First-principles data

According to r2SCAN+D3(BJ)-ATM, P substituting for As in RbK2Cu3As2 in R-3m (1 in 8) has a substitutional energy of -0.09 eV. According to PBEsol, Al$_{6}$CuRu$_{2}$ in C2/m has a volume per atom of 13.9 Å3/atom. At the HISS level, neutral antisite P on the Cl sublattice in Cu$_{4}$La$_{5}$P$_{4}$O$_{4}$Cl$_{2}$ in I4/mmm (38 atoms per supercell) (remark: doubtful: a missing or small moment may come from starting with too little spin, or none) shows a density of states within about 0.4 eV of the Fermi energy of 0.232 states/eV per atom. At the PBEsol level, SrB$_{2}$C$_{2}$ (101) in I4/mcm (d$_{slab}$ = 8.9 Å) shows an electron affinity (EA) of 3.31 eV. At the PBEsol level, HfBe$_{2}$ (11-20) in P6/mmm (d$_{slab}$ = 3.8 Å) shows a density of states within about 0.2 eV of the Fermi energy of 1.159 states/eV per atom. At the HSEsol level, the (100) surface of MnFeCoNi in I-4m2 (5.2 Å film) shows a magnetic moment of 2.51 μ_B/atom. According to r²SCAN, a Ni substitutional on Rh in InRh$_{4}$NbMg$_{2}$ in P4/mmm (1/16 substitution) has a density of states within about 0.4 eV of the Fermi energy of 0.369 states/eV per atom. According to PBEsol, a film with its surfaces parallel to the (010) planes of NiIrCr (thickness: approx. 8 Å, indexing: ordered cell, substitution: V for outermost Cr) has a work function of 5.17 eV.